Calculated properties

1. AuCsO (Cmcm, No. 63): DFT (r2SCAN) mass density 6.23 g/cm³, decomposition energy (negative if stable) 36 meV/atom, cohesive energy (E$_{coh}$) 3.23 eV/atom [observed: AuCsO (tetragonal, KAgO type, I-4): density 7.21 g/cm³ (X-ray)]
2. O$_3$PbRe (R$\bar{3}$c, No. 167): DFT (r2SCAN) mass density 11.51 g/cm³, decomposition energy (negative if stable) 107 meV/atom, cohesive energy (E$_{coh}$) 5.16 eV/atom
3. Cl$_6$MoSn (P2, No. 3): r2SCAN+U+rVV10 theoretical E$_g$ (direct) 0.79 eV
4. BaAl2O4 (P6322), temperature: 1200: PET-MAD corrected by r2SCAN, by heating in classical dynamics temperature of the first symmetry change of the time-averaged structure in molecular dynamics with a DFT-corrected potential 188 K